Computed values

We ran EAM (force field) on FeCoNi (space group P2/m) (+1.6% uniaxial strain along [001]) and found that its atomic volume is 11 Å³/atom.
We ran r²SCAN on MoReSe4 (space group Cm) (remark: doubtful: it includes the strain energy of another functional's geometry) and found that its formation energy is -0.4 eV atom⁻¹.
When GaBNP (space group P3m1) (on the lattice of InBNP) is calculated with PET-OMat-S (machine-learned potential), the Hill shear modulus is 48.95 GPa, the modulus of elasticity (Hill average) is 109.2 GPa, the elastic stiffness constant C11 is 201.7 GPa, the elastic stiffness constant C12 is 21.14 GPa, the elastic stiffness constant C13 is -8.41 GPa and the elastic stiffness constant C33 is 74.44 GPa.
We ran SevenNet-0 (machine-learned potential) on BaO6SrZr2 (space group Amm2, orthorhombic) (uniaxial strain ε = +1.2% along [001]) and found that its atomic volume is 15 Å³/atom.
When BaCuFTe (space group P4/nmm, tetragonal) is calculated with WC, the atomic volume is 22 Å³/atom.
When LiCaP (space group P-62m) (+1% biaxial strain in the (0001) plane) is calculated with DFT-LDA, the theoretical Eg is 1.2 eV.
We ran GGA-PBEsol on a 2D sheet of O2Pt (strained -0.8% along both in-plane axes) and found that its average nearest-neighbor distance ⟨dNN⟩ is 2.024 Å, its geometric thickness (center to center of the outermost atoms) is 1.904 Å, its distance from platinum to the closest atom in its first coordination shell is 2.024 Å and its d_max from Pt to its first coordination shell is 2.024 Å.
We ran rev-vdW-DF2 on BiGeS4Sb (space group Cm, monoclinic) and found that its atomic volume is 24 Å³/atom.